| formula | case | functional | remark | result |
|---|---|---|---|---|
| initially bare rutile SnO2(110), after adsorbing 4.7 HCl per nm² | removal of one surface atom as H2O(g), 1.29 nm² cell | rev-vdW-DF2//r²SCAN+rVV10 | not checked against measurements; an upper bound; sensitive to the slab's thickness | removal energy at the easiest site found, with any ligands taken from the surface 1.62 eV |
| NH2/H-terminated Si(100)-(2×1) (one of each per dimer, all NH2 on the same side of the dimer row) | aniline adsorbed, lateral cell area 1.18 nm², under 10 Pa of gas | transition-state theory on optB88-vdW//r²SCAN+rVV10 | not checked against measurements | log₁₀ of the equilibrium fractional surface coverage of the undissociated molecule at 250 °C, reactions excluded -6.2 |
| isolated neutral F–V atom pair | lowest electronic state found, unrestricted calculation | scalar-relativistic r²SCAN | - | ⟨S²⟩ at 0.9 Å 2.02; ⟨S²⟩ at 1 Å 2.03; ⟨S²⟩ at 1.1 Å 2.04; ⟨S²⟩ at 1.2 Å 2.06; ⟨S²⟩ at 1.3 Å 6.01; ⟨S²⟩ at 1.4 Å 6.01 |
| SiHI2 adsorbed on (112)-oriented, Si-terminated tetragonal MoSi2 after prior adsorption of 12.1 O atoms/nm² | in-plane cell area 1.24 nm² | rev-vdW-DF2 | this method missed its lab check on clean surfaces; the surface itself rearranges; the layer has a lower arrangement that the search missed; may include a further rebuilding of the surface | energy of formation from HI(g), SiH4(g) and H2(g) -2.09 eV |